Q: What does r²SCAN give for Ti3O3N2 [Cmc21] (remark: without LO-TO splitting)?
A: The top zone-centre optical mode is 816 1/cm.